Formula	System	Theory	Remark	Result
dissociation of adsorbed BH2OC(CF3)(CHC(CF3)(O)) into adsorbed BHOC(CF3)(CHC(CF3)(O)) and an adsorbed H atom on the (211) surface of Rh	-	harmonic transition-state theory on r2SCAN+rVV10//rev-vdW-DF2	the same calculation in rev-vdW-DF2 missed its lab check on barriers; the slab's lower magnetic state isn't used	base-10 logarithm of the forward reaction rate constant in s⁻¹ at 200 °C 10.9; base-10 logarithm of the forward reaction rate constant in s⁻¹ at 300 °C 11.4; base-10 logarithm of the forward reaction rate constant in s⁻¹ at 400 °C 11.7; log10 of the reverse rate constant in s⁻¹ at 300 °C, per site at unit coverages 7.5; common logarithm of the reaction probability per molecule striking the surface from the gas at 300 °C 0.0
the reaction CNC(CH3)NC* → CNC(CH2)NC* + H* on Co/Si-terminated CoSi(100)	-	harmonic transition-state theory on RPBE//rev-vdW-DF2	-	base-10 logarithm of the forward reaction rate constant in s⁻¹ at 200 °C -2.6; base-10 logarithm of the forward reaction rate constant in s⁻¹ at 300 °C -0.1; base-10 logarithm of the forward reaction rate constant in s⁻¹ at 400 °C 1.7; log10 of the reverse rate constant in s⁻¹ at 300 °C, per site at unit coverages 1.9
the reaction SiHCH3* → SiCH3* + H* on W(110)	-	harmonic transition-state theory on rev-vdW-DF2	this method missed its lab check on barriers	base-10 logarithm of the forward reaction rate constant in s⁻¹ at 200 °C 13.0; base-10 logarithm of the forward reaction rate constant in s⁻¹ at 300 °C 13.0; base-10 logarithm of the forward reaction rate constant in s⁻¹ at 400 °C 13.1; log10 of the reverse rate constant in s⁻¹ at 300 °C, per site at unit coverages 9.3
the reaction CH2OH* → HCHO* + H* on Al/Co-terminated CoAl(110)	-	harmonic transition-state theory on r2SCAN+rVV10//rev-vdW-DF2	the same calculation in rev-vdW-DF2 missed its lab check on barriers; the slab's lower magnetic state isn't used	base-10 logarithm of the forward reaction rate constant in s⁻¹ at 200 °C 6.7; base-10 logarithm of the forward reaction rate constant in s⁻¹ at 300 °C 7.8; base-10 logarithm of the forward reaction rate constant in s⁻¹ at 400 °C 8.7; log10 of the reverse rate constant in s⁻¹ at 300 °C, per site at unit coverages -3.2
loss of one H atom from adsorbed CH2C(CH)CH2 to the surface, forming CH2C(C)CH2* and H*, on Al-terminated RuAl(100)	-	harmonic transition-state theory on r2SCAN+rVV10//rev-vdW-DF2	the same calculation in rev-vdW-DF2 missed its lab check on barriers; the barrier may be too low, as DFT didn't follow the whole path	base-10 logarithm of the forward reaction rate constant in s⁻¹ at 200 °C 0.3; base-10 logarithm of the forward reaction rate constant in s⁻¹ at 300 °C 2.6; base-10 logarithm of the forward reaction rate constant in s⁻¹ at 400 °C 4.1; log10 of the reverse rate constant in s⁻¹ at 300 °C, per site at unit coverages 7.1
RuCl2(CO)2(ads) → RuCl2(CO)(ads) + CO(ads) on N-covered Ru(0001), initial N coverage 5.9 atoms nm⁻²	1.02 nm² cell	harmonic transition-state theory on rev-vdW-DF2	this method missed its lab check on clean surfaces' barriers; the barrier may be too high, as the path starts above the reactants' lowest state; the saddle has no imaginary mode on a rigid slab	base-10 logarithm of the forward reaction rate constant in s⁻¹ at 200 °C 0.9; base-10 logarithm of the forward reaction rate constant in s⁻¹ at 300 °C 2.9; base-10 logarithm of the forward reaction rate constant in s⁻¹ at 400 °C 4.3
*AlH2Cl → *AlHCl + *H over Cu(111)	-	harmonic transition-state theory on RPBE//rev-vdW-DF2	-	base-10 logarithm of the forward reaction rate constant in s⁻¹ at 200 °C 13.0; base-10 logarithm of the forward reaction rate constant in s⁻¹ at 300 °C 12.9; base-10 logarithm of the forward reaction rate constant in s⁻¹ at 400 °C 12.9; log10 of the reverse rate constant in s⁻¹ at 300 °C, per site at unit coverages 11.5; common logarithm of the reaction probability per molecule striking the surface from the gas at 300 °C 0.0
SiCl2F2(a) → SiCl2F(a) + F(a) on NiSi(111)-Ni/Si	-	harmonic transition-state theory on RPBE//rev-vdW-DF2	the saddle is mainly another motion than the bond's breaking; the reactant is unbound in this method, so this means little	base-10 logarithm of the forward reaction rate constant in s⁻¹ at 200 °C 2.7; base-10 logarithm of the forward reaction rate constant in s⁻¹ at 300 °C 4.3; base-10 logarithm of the forward reaction rate constant in s⁻¹ at 400 °C 5.4